{"compound": "HfCo3Zn2", "space_group": "P4/mmm", "method": "DFT-PBEsol", "density of states within about 0.2 eV of the Fermi level [states/eV per atom]": 0.615, "shear modulus (Hill average) [GPa]": 78.98, "Young's modulus (Hill average) [GPa]": 206.7, "elastic constant C11 [GPa]": 244.7, "elastic constant C12 [GPa]": 157.5, "elastic constant C13 [GPa]": 132.2}
{"compound": "HfVSe2Te2", "space_group": "P-6m2", "system": "on the lattice of HfMoSe2Te2", "method": "optB88-vdW", "density of states within about 0.2 eV of the Fermi level [states/eV per atom]": 0.625, "spin polarisation near the Fermi level [%]": 1.99, "largest spin moment on one atom [μB]": 1.155}
{"compound": "TaZrMo2P4", "space_group": "Pmm2", "system": "on the lattice of TaNbMo2P4", "method": "mBEEF", "density of states within about 0.2 eV of the Fermi level [states/eV per atom]": 0.318}
{"compound": "ordered HgS0.8Se0.2", "space_group": "I4/mmm", "method": "DFT-r2SCAN", "density of states within about 0.2 eV of the Fermi level [states/eV per atom]": 0.411}